| formula | symmetry | case | theory | remark | result |
|---|---|---|---|---|---|
| MnFeNi2B4 | Imm2, No. 44 | - | r2SCAN, harmonic | - | top of the phonon spectrum by r2SCAN 807 cm⁻¹; lowest phonon among the waves that double the cell (negative if imaginary) by r2SCAN 101 cm⁻¹; ratio of the lowest phonon gap's upper edge to its lower (1 if there is no gap) by r2SCAN 1.38; harmonic heat capacity per volume at 298 K by r2SCAN 3.71 MJ/(m³·K) |
| Mg2InN | P6_3/mmc, No. 194 | - | a learned potential, on a structure that the potential relaxed and DFT didn't | - | volume by a learned potential, on a structure that it relaxed and DFT didn't 16.81 Å³ per atom; formation energy by a learned potential, on a structure that it relaxed and DFT didn't -0.536 eV per atom; energy above rivals by a learned potential, on a structure that it relaxed and DFT didn't 58 meV per atom |
| AgHgZn | I4mm, No. 107 | - | r2SCAN+rVV10 | - | volume 17.4 Å³/atom |
| Sn4O3S | R3, No. 146 | (0001)-oriented surface | r2SCAN+rVV10 | - | surface energy 0.41 J/m2 |
| VS3 | P1, No. 1 | - | r2SCAN | - | density 2.75 g/cm³; energy above competing phases 41 meV/atom; cohesive energy 4.15 eV/atom |
| Zr2B2C | P63/mmc | - | PBEsol | - | density 6.44 g/cm³; energy above competing phases 30 meV/atom; states at Fermi level 0.10 per eV per atom |
| Ga4Ge3O12 | C2/m | - | r2SCAN | - | shear modulus 95 GPa; Young's modulus 246 GPa |
| BiZn4Sb7O16 | P1 | - | r2SCAN+rVV10 | - | density 5.84 g/cm³; energy above competing phases 80 meV/atom; cohesive energy 4.10 eV/atom |
| V4SiC2 | Cmcm, No. 63 | - | r2SCAN with the coupling to phonons | - | Sommerfeld coefficient γ in r2SCAN 12.07 mJ/(mol K²) |
| BaGe2Se5 | Fd-3m, No. 227 | - | r2SCAN+rVV10 | - | shear modulus 14 GPa; Young's modulus 36 GPa |
| ZnIr2Se4 | Fd-3m, No. 227 | - | r2SCAN+rVV10 | - | energy of formation -0.47 eV/atom |
| K4Sn2Sb2BrCl | R3m | (11-23) surface | r2SCAN+rVV10 | may be polar | surface energy 0.47 J/m2 |
| PtSiS | Pbca | - | HSE06 | - | theoretical band gap 1.84 eV |
| Hg2MoO4 | P2/c | - | r2SCAN | - | theoretical Kane energy of the transition across the least direct gap 3.77 eV |
| rock-salt LaTe | Fm-3m | - | PBEsol | - | net moment 0.00 μB/atom |
| Y3CN | Fddd, No. 70 | - | r2SCAN | - | energy of formation -0.99 eV/atom |
| Ti2SiC MAX phase | - | spin-orbit: if heavy | r2SCAN | - | phonon-limited resistivity at 300 K along the best direction 17.04 μΩ cm; ratio of the highest to the lowest resistivity by direction 1.11; phonon-limited resistivity at 77 K by Ziman's formula in r2SCAN, with any correction for spin-orbit coupling 1.91 μΩ cm; rise of the phonon-limited resistivity with temperature at 300 K in r2SCAN, with any correction for spin-orbit coupling 0.413 % per K; Drude lifetime of the electrons at 300 K in r2SCAN, with any correction for spin-orbit coupling 12.4 fs; plasma energy in r2SCAN, with any correction for spin-orbit coupling 4.74 eV |
| CaV4O9 | P4/n, No. 85 | - | r2SCAN+U | the magnetic order is undecided | largest atomic moment 0.70 μB; magnetisation 0.00 T; lead of parallel spins over the best other order -3 meV per magnetic atom |
| NiIr7Si8 | Pm, No. 6 | - | r2SCAN | - | bulk modulus 223 GPa |
| α-BiNbO4 | - | gap: HSE06, wavelength: 365, thickness: 500 | an independent-particle absorption spectrum (r2SCAN, shifted to HSE06's gap) | - | theoretical height of the onset of absorption above the band gap 0.20 eV; refractive index at 365 nm 2.49; birefringence at 365 nm 0.051 |
| ordered Hg0.5Zn0.5Te | I-42d, No. 122 | - | HSE06 | - | net moment 0.00 μB/atom |
| Sb2TeSe2 | R-3m, No. 166 | - | r2SCAN+rVV10 | - | shear modulus 21 GPa; Young's modulus 53 GPa |
| Cu3In2GaO6 | P6_3/mcm, No. 193 | - | r2SCAN+U | - | energy of formation -1.47 eV/atom |
| CaPtGa | Pnma | - | r2SCAN | - | bulk modulus 92 GPa |